DFT results

TaMoS3Te (space group P3m1), neutral sulfur vacancy (site 3 of 3), 24-atom supercell, referenced to the pure elements / PBE+D3(BJ) / defect formation energy 3.55 eV
hexagonal H2CdO2, neutral hydrogen vacancy, 30-atom supercell, referenced to the pure elements / PBE+D3 (remark: doubtful: it includes the strain energy of another functional's geometry) / defect formation energy 2.92 eV
LiTa2S4, neutral tantalum vacancy in a sheet, 28-atom supercell, referenced to the pure elements / PET-MAD-S 1.6 (machine-learned potential) / defect formation energy 4.94 eV
Mg2ZnO3 (space group P-3m1), neutral oxygen vacancy (next to 3 Mg and 3 Zn), 24-atom supercell, referenced to the pure elements / DFT-r2SCAN / defect formation energy 5.79 eV
Zn2SeTe (space group P3m1), neutral Te vacancy, 36-atom cell, from the pure elements / DFT-PBE (remark: doubtful: it includes the strain energy of another functional's geometry) / defect formation energy 2.09 eV
SnSSe (space group P3m1), neutral Sn vacancy (next to 6 Se), 24-atom cell, from the pure elements / SevenNet-l3i5+D3(BJ) (machine-learned potential) / defect formation energy 2.67 eV
LaRh3B2 (space group P6/mmm), neutral lanthanum vacancy, 36-atom supercell, referenced to the pure elements / BLYP (remark: doubtful: it includes the strain energy of another functional's geometry) / defect formation energy 1.00 eV
TaW2MoS8 (space group P3m1), neutral sulfur on the tungsten site (site 2 of 2), 36-atom supercell, referenced to the pure elements / PET-OMat-S (machine-learned potential) (remark: doubtful: it includes the strain energy of another functional's geometry) / defect formation energy 5.70 eV
In2Te3 (space group Immm), neutral Te vacancy (site 4 of 4), 30-atom cell, In-rich / DFT-r2SCAN (remark: doubtful: it includes the strain energy of another functional's geometry) / defect formation energy -1.17 eV
PtPdSi2 (space group P21/m), neutral Si vacancy (site 1 of 2), 32-atom cell, from the pure elements / DFT-PBEsol / defect formation energy 1.09 eV
ordered Ga0.625Al0.375Se (space group P3m1), neutral aluminum vacancy (site 1 of 3), 48-atom supercell, referenced to the pure elements / r2SCAN+D3(BJ)-ATM (remark: doubtful: it includes the strain energy of another functional's geometry) / defect formation energy 2.69 eV
trigonal Se (space group P3221), neutral N interstitial, 27-atom cell, from the pure elements / PET-OMat-S (machine-learned potential) (remark: doubtful: it includes the strain energy of another functional's geometry) / defect formation energy 3.05 eV
HfPtSSe3 (space group Pm), neutral Hf vacancy, 24-atom cell, from the pure elements / PBE+D3(BJ) / defect formation energy 6.73 eV
ordered MoS1.5Se0.5 (space group P-3m1), neutral sulfur vacancy (site 1 of 3), 36-atom supercell, referenced to the pure elements / PBE+D3(BJ) / defect formation energy 3.33 eV
ordered Ge0.375Si0.625 (space group P3m1), neutral germanium vacancy (site 2 of 3), 32-atom supercell, Si-rich conditions / DFT-PBEsol / defect formation energy 3.25 eV
Ru3Rh2NiAl6 (space group C2/m), neutral aluminum vacancy (next to 2 Ni, 2 Rh and 4 Ru), 24-atom supercell, referenced to the pure elements / DFT-PBE / defect formation energy 3.82 eV
3R-MoSe2, neutral molybdenum self-interstitial, 36-atom supercell, Se-rich conditions / rVV10 / defect formation energy 5.73 eV
CaMgC4 (space group Cm), neutral carbon vacancy (site 4 of 4), 24-atom supercell, referenced to the pure elements / PET-OMat-S (machine-learned potential) / defect formation energy 2.83 eV
Al3AsP2 (space group P3m1), neutral aluminum on the phosphorus site (site 1 of 2), 24-atom supercell, referenced to the pure elements / DFT-PBEsol (remark: doubtful) / defect formation energy 3.89 eV
Hf2TiCN2 (space group Imm2), neutral titanium on the hafnium site (site 2 of 2), 30-atom supercell, referenced to the pure elements / DFT-r2SCAN (remark: doubtful: it includes the strain energy of another functional's geometry) / defect formation energy 0.22 eV
Li3In (space group I4/mmm), neutral indium vacancy, 32-atom supercell, Li-rich conditions / DFT-PBE / defect formation energy 0.28 eV
ScSbSeTe2, neutral tellurium vacancy (next to 3 Sc) in a sheet, 35-atom supercell, referenced to the pure elements / SevenNet-l3i5 (machine-learned potential) / defect formation energy 1.07 eV
ThCr2Si2-type BaPd2As2, neutral arsenic vacancy, 25-atom supercell, referenced to the pure elements / DFT-PBE / defect formation energy 0.86 eV
W3MoS8 (space group P-6m2), neutral Mo interstitial, 48-atom cell, from the pure elements / PET-OMat-S+D3(BJ) (machine-learned potential) / defect formation energy 1.95 eV
RuCuAl4 (space group P4/mmm), neutral copper vacancy, 24-atom supercell, referenced to the pure elements / AM05 (remark: doubtful: it includes the strain energy of another functional's geometry) / defect formation energy 1.20 eV
Ni3IrSi4 (space group Pm), neutral iridium on the nickel site (site 3 of 3), 32-atom supercell, referenced to the pure elements / DFT-PBE (remark: doubtful: it includes the strain energy of another functional's geometry) / defect formation energy -0.31 eV
MgZn2O3 (space group P3m1), neutral O vacancy (site 2 of 6), 36-atom cell, from the pure elements / DFT-PBEsol / defect formation energy 3.79 eV
alpha-PbO2-type SnO2, neutral oxygen vacancy, 48-atom supercell, O-rich conditions / MACE-MPA-0 (machine-learned potential) / defect formation energy 4.10 eV
W2S2SeTe (space group P3m1), neutral selenium on the tellurium site, 24-atom supercell, referenced to the pure elements / MACE-MPA-0+D3(BJ) (machine-learned potential) / defect formation energy -0.99 eV
wurtzite CdTe (space group P63mc), neutral Cd interstitial, 36-atom cell, Cd-rich / DFT-PBEsol / defect formation energy 1.34 eV
GaAl2N3 (space group Cm), neutral nitrogen vacancy (site 3 of 6), 36-atom supercell, referenced to the pure elements / DFT-PBEsol / defect formation energy 5.44 eV
zincblende GaAs, neutral gallium self-interstitial, 32-atom supercell, As-rich conditions / PET-OMat-S+D3(BJ) (machine-learned potential) / defect formation energy 3.29 eV